Task: estimate the r2SCAN result for orthorhombic AsReS [Pmn2_1, orthorhombic].
Answer: density ρ 9.89 g cm⁻³, ΔE vs. competing phases 106 meV/atom, cohesive energy per atom 4.77 eV per atom and total density of states (TDOS) at EF 0.03 per eV per atom

Task: estimate the r2SCAN result for rhombohedral InO3Sc [R-3, rhombohedral].
Answer: density ρ 5.65 g cm⁻³, ΔE vs. competing phases 37 meV/atom and cohesive energy per atom 5.79 eV per atom

Task: estimate the r2SCAN result for monoclinic BaFe7InS32Sc15 [Cm, monoclinic].
Answer: density ρ 3.26 g cm⁻³, ΔE vs. competing phases 63 meV/atom and cohesive energy per atom 5.11 eV per atom

Q: What does r2SCAN give for tetragonal OsSc2 [I4/mcm, tetragonal]?
A: The density ρ is 7.75 g cm⁻³, the ΔE vs. competing phases is 62 meV/atom, the cohesive energy per atom is 5.77 eV per atom and the total density of states (TDOS) at EF is 0.60 per eV per atom.

Q: What does r2SCAN give for rhombohedral Au4C6Ta3Ti6 [R-3m, rhombohedral]?
A: The density ρ is 11.16 g cm⁻³, the ΔE vs. competing phases is 7 meV/atom, the cohesive energy per atom is 6.64 eV per atom and the total density of states (TDOS) at EF is 0.43 per eV per atom.

Q: What does r2SCAN give for tetragonal Ga8HNi8 [P4/mmm, tetragonal] (non-spin-polarized)?
A: The density ρ is 8.77 g cm⁻³, the cohesive energy per atom is 3.92 eV per atom and the total density of states (TDOS) at EF is 0.363 per eV per atom.

Task: estimate the r2SCAN+rVV10 result for orthorhombic Ba2Nb2O7 [Imma, orthorhombic].
Answer: density ρ 5.86 g cm⁻³, ΔE vs. competing phases 80 meV/atom and cohesive energy per atom 6.59 eV per atom

Task: estimate the r2SCAN result for orthorhombic IrPRuSi [Pmn2_1, orthorhombic].
Answer: density ρ 10.63 g cm⁻³, cohesive energy per atom 6.00 eV per atom and total density of states (TDOS) at EF 0.214 per eV per atom

Q: What does r2SCAN+rVV10 give for monoclinic Br6Cu2Re [P2_1/c, monoclinic]?
A: The density ρ is 5.92 g cm⁻³, the ΔE vs. competing phases is 56 meV/atom and the cohesive energy per atom is 3.16 eV per atom.

In experiments on O2SY2 (P-3m1), the density is 4.9 g/cm³ (Tb-activated phosphor).
Task: estimate the r2SCAN result for orthorhombic O2SY2 [Immm, orthorhombic].
Answer: density ρ 4.15 g cm⁻³, ΔE vs. competing phases 79 meV/atom and cohesive energy per atom 6.81 eV per atom

Q: What does r2SCAN give for tetragonal AlPd5Te2 [I4/mmm, tetragonal]?
A: The density ρ is 8.44 g cm⁻³, the cohesive energy per atom is 4.11 eV per atom and the total density of states (TDOS) at EF is 0.408 per eV per atom.

Q: What does r2SCAN give for monoclinic N8RbTi6 [P2_1/m, monoclinic]?
A: The density ρ is 4.32 g cm⁻³, the cohesive energy per atom is 6.08 eV per atom and the total density of states (TDOS) at EF is 0.254 per eV per atom.

Task: estimate the r2SCANh result for KNa11Rh6F36 [P3].
Answer: density ρ 3.77 g cm⁻³

In experiments on O2V (monoclinic, P21/c), the cohesive energy is 5.9241 eV per atom (0 K). In experiments on O2V (C4 (rutile type), P42/mnm), the density is 4.65 g/cm³.
Q: What does r2SCAN give for rutile O2V (non-spin-polarized)?
A: The density ρ is 4.78 g cm⁻³, the cohesive energy per atom is 6.00 eV per atom and the total density of states (TDOS) at EF is 0.847 per eV per atom.

Q: What does r2SCAN give for cubic La2O7Pd2 [Fd-3m, cubic]?
A: The density ρ is 6.90 g cm⁻³, the ΔE vs. competing phases is -36 meV/atom and the cohesive energy per atom is 5.28 eV per atom.

Task: estimate the r2SCAN+rVV10 result for monoclinic H3ILi2O6 [P2_1/m, monoclinic].
Answer: density ρ 3.69 g cm⁻³, ΔE vs. competing phases 7 meV/atom and cohesive energy per atom 3.56 eV per atom

Q: What does r2SCAN give for orthorhombic BaNiP [Cmce, orthorhombic]?
A: The density ρ is 5.59 g cm⁻³, the ΔE vs. competing phases is -103 meV/atom, the cohesive energy per atom is 4.37 eV per atom and the total density of states (TDOS) at EF is 0.03 per eV per atom.

Task: estimate the PBEsol result for tetragonal O5Pd4Sr [I4/m, tetragonal].
Answer: density ρ 8.14 g cm⁻³ and total density of states (TDOS) at EF 0.61 per eV per atom

Q: What does r2SCAN+rVV10 give for AcAt3 [P63/m]?
A: The density ρ is 7.87 g cm⁻³ and the ΔE vs. competing phases is -254 meV/atom.

Task: estimate the r2SCAN result for cubic NiPt7 [Fm-3m, cubic].
Answer: density ρ 19.90 g cm⁻³ and cohesive energy per atom 5.60 eV per atom

Task: estimate the r2SCAN result for Ti3V3C5 [Cm].
Answer: density ρ 5.19 g cm⁻³, ΔE vs. competing phases 1 meV/atom, cohesive energy per atom 6.84 eV per atom and total density of states (TDOS) at EF 0.45 per eV per atom

Q: What does r2SCAN give for orthorhombic B2LaRh2 [Fddd, orthorhombic]?
A: The density ρ is 8.05 g cm⁻³, the ΔE vs. competing phases is -9 meV/atom, the cohesive energy per atom is 6.18 eV per atom and the total density of states (TDOS) at EF is 0.38 per eV per atom.

In the lab, Cu31S16 (djurleite, P21/c) shows a density of 5.73 g/cm³ (X-ray density, powder XRD refinement).
Q: What does r2SCAN give for triclinic Cu31S16 [P1, triclinic]?
A: The density ρ is 5.93 g cm⁻³, the ΔE vs. competing phases is 30 meV/atom, the cohesive energy per atom is 3.77 eV per atom and the total density of states (TDOS) at EF is 0.30 per eV per atom.

Task: estimate the r2SCAN result for TaReIrAl [F-43m].
Answer: density ρ 16.19 g cm⁻³, cohesive energy per atom 7.22 eV per atom and total density of states (TDOS) at EF 0.029 per eV per atom

Q: What does r2SCAN give for orthorhombic AcInO3 [Pnma, orthorhombic]?
A: The density ρ is 8.79 g cm⁻³, the ΔE vs. competing phases is -63 meV/atom and the cohesive energy per atom is 5.68 eV per atom.

Task: estimate the r2SCAN result for trigonal B12Hg4Sc7 [P-3m1, trigonal].
Answer: density ρ 7.10 g cm⁻³, ΔE vs. competing phases 26 meV/atom, cohesive energy per atom 5.26 eV per atom and total density of states (TDOS) at EF 0.35 per eV per atom

Task: estimate the r2SCAN result for cubic HfO6SiSr2 [Fm-3m, cubic].
Answer: density ρ 6.85 g cm⁻³, ΔE vs. competing phases 80 meV/atom and cohesive energy per atom 6.55 eV per atom

Q: What does r2SCAN give for monoclinic InN5Ti4 [C2/m, monoclinic]?
A: The density ρ is 5.55 g cm⁻³, the ΔE vs. competing phases is 39 meV/atom, the cohesive energy per atom is 6.06 eV per atom and the total density of states (TDOS) at EF is 0.31 per eV per atom.

Q: What does r2SCAN give for trigonal BCo12Ir17Mn3 [P3m1, trigonal]?
A: The density ρ is 15.97 g cm⁻³, the ΔE vs. competing phases is 75 meV/atom, the cohesive energy per atom is 5.91 eV per atom and the total density of states (TDOS) at EF is 0.68 per eV per atom.

Task: estimate the HSEsol result for triclinic Ag7As16BeCaIn23Se16 [P1, triclinic].
Answer: density ρ 5.63 g cm⁻³ and ΔE vs. competing phases 35 meV/atom

Task: estimate the r2SCAN result for orthorhombic Al12La11O35 [Amm2, orthorhombic].
Answer: density ρ 6.15 g cm⁻³, cohesive energy per atom 6.71 eV per atom and total density of states (TDOS) at EF 0.228 per eV per atom

Q: What does r2SCAN give for tetragonal FeGa3 [P4_2/mnm, tetragonal]?
A: The density ρ is 7.08 g cm⁻³, the ΔE vs. competing phases is -18 meV/atom and the cohesive energy per atom is 3.40 eV per atom.